Calculated properties

PdNiSi (P4/nmm, #129) by PET-OMat-S (machine-learned potential) (remark: without LO-TO splitting) → top zone-centre optical mode 414 cm-1
Ca3CoC4 (C2/m) by DFT (PBEsol) (remark: without LO-TO splitting) → top zone-centre optical mode 1625 cm-1
EuAgAl3 (I4mm, #107) by PET-OMat-S (machine-learned potential) (remark: without LO-TO splitting) → top zone-centre optical mode 313 cm-1
ScHfCu4Ga2 (P4/mmm, #123) by MACE-MPA-0 (machine-learned potential) (remark: without LO-TO splitting) → top zone-centre optical mode 207 cm-1
ZnGaF5 (Immm, #71) by PET-MAD-S 1.6+D3(BJ) (machine-learned potential) (remark: without LO-TO splitting) → top zone-centre optical mode 688 cm-1
YNiIn5 (P4/mmm, #123) by PET-OMat-S (machine-learned potential) (remark: without LO-TO splitting) → top zone-centre optical mode 174 cm-1
Ag5Sn2 (P4/mmm, #123) by MACE-MPA-0 (machine-learned potential) (remark: without LO-TO splitting) → top zone-centre optical mode 139 cm-1
FeCo9Ni2 (P3m1, #156) by PET-OMat-S (machine-learned potential) (remark: without LO-TO splitting) → top zone-centre optical mode 277 cm-1